Calculated properties

Compound & Space group & Case & Theory & Remark & Result \\
\hline
tetragonal TiAlN$_2$ & I4$_1$/amd & V_Ti–O complex, O next to 1 N and 1 Al, one Al atom moved from its own site to a site of Ti, host N displaced off the lattice sites, including the vacancy's formation, O taken from O2 gas, removed Ti referred to the pure element & r²SCAN+rVV10 on rescaled r²SCAN geometries & not checked against measurements; a site further from the vacancy may bind it more & solution energy (without zero-point energy) 2.84 eV; solution energy (with zero-point energy from r2SCAN) 2.89 eV \\
Ti5Si3 & P63/mcm & Ag on Si's site, rich limits set by the pure elements or spontaneous vacancies, ignoring other compounds & DFT-r2SCAN & not checked against measurements & solution energy (Ti-rich, Ag from bulk Ag) 0.84 eV; solution energy (Si-rich, Ag from bulk Ag) 3.01 eV \\
tetragonal WSi$_2$ & I4/mmm & platinum dopant on a silicon site, chemical-potential range limited by precipitation of the pure elements or by vacancies forming spontaneously, without other compounds as competing phases & PBEsol on r²SCAN geometries & not checked against measurements; may not be converged with the cell's size & solution energy (W-rich, Pt from bulk Pt) 1.29 eV; solution energy (Si-rich, Pt from bulk Pt) 1.96 eV \\
an extra In atom in amorphous SiOCN with 11% H & - & charge +2, Fermi level at mid-gap, mean over cells' lowest sites & r²SCAN+rVV10 on r²SCAN geometries & not checked against measurements; the glass is a bond-switching model; charge or spin leaves the guest in some cells & solution energy (against bulk In) 3.52 eV; solution energy (against a free In atom) 0.87 eV \\
trigonal Ta$_2$C & P$\bar{3}$m1 & ruthenium dopant on a tantalum site, chemical-potential range limited by precipitation of the pure elements or by vacancies forming spontaneously, without other compounds as competing phases & PBEsol on r²SCAN geometries & not checked against measurements & solution energy (Ta-rich, Ru from bulk Ru) 1.59 eV; solution energy (C-rich, Ru from bulk Ru) 0.59 eV \\
trigonal Ni$_2$Al$_3$ & P$\bar{3}$m1 & V_Ni–H complex, H neighboring 2 Al, incl. Ni vacancy formation, μ_H from H$_2$(g), μ_Ni from pure Ni & RPBE on rescaled r²SCAN geometries & not checked against measurements & solution energy (without zero-point energy) 2.16 eV; solution energy (with zero-point energy from r2SCAN) 2.18 eV \\
amorphous TaC with one added Mg atom & - & geometry-optimized from the largest cavities, site average & RPBE on r²SCAN geometries & not checked against measurements; a learned potential made the glass; the glass settled further at some sites & solution energy (against bulk Mg) -0.49 eV \\
MoP & P-6m2 & Al on Mo's site & DFT-r2SCAN & not checked against measurements & solution energy (against bulk Al and bulk Mo) 2.33 eV \\